DFT results

transition-state theory on r2SCAN+rVV10 predicts that tetrakis(dimethylamido)molybdenum adsorbed on methylated a-SiO2 slab modeling SiOCH, bearing 2.8 Si-CH3 groups and 1.4 OH groups per nm² (1.45 nm² cell, gas at 10 Pa) (remark: not checked against measurements; one patch of a glass that a learned potential made; the slab may have a lower form) has a log10 θeq of the intact molecule at 250 °C, neglecting reactions of -6.3. transition-state theory on rev-vdW-DF2//r2SCAN+rVV10 predicts that trihydrido(trimethylamine)aluminium adsorbed on a full inhibitor layer of aniline (bound by aniline → C6H6N* + ½ H2; 1.9 per nm²), less one molecule per cell, on bare (0001) face of ruthenium (1.57 nm² cell, gas at 10 Pa) (remark: not checked against measurements; with estimated vibrations) has a log10 θeq of the intact molecule at 250 °C, neglecting reactions of 0.0.